Computed values

A Fe-for-Zn substitution (Fe_Zn) in α-BaZn₂As₂ [Pnma] (Wyckoff 4c, x = 0.1, y = 0.25, z = 0.05, in the chemical potential limit that most favors the defect) was studied in r²SCAN with HSE06 band edges (remark: further charges may be stable), where its E_form (E_F at midgap) equals 0.53 eV.